Computed values

Cu2SCl [R3m] by r2SCAN, from the optical spectrum → plasma frequency of the conduction electrons 3.16 eV
rhombohedral Cu1 Ga2 Li4 [R-3m] by r2SCAN, at 300 K with vibrations → r2SCAN volume at 300 K including vibrational effects 14.60 Å3/atom
(001) tetragonal N2 Sn1 Zn1 surface [P-4m2] by r2SCAN meta-GGA → surface energy γ 1.78 J/m2
(114) tetragonal Ga1 Hf2 Nb1 O8 surface [I-42m] by DFT (PBEsol) → surface energy γ 1.34 J/m2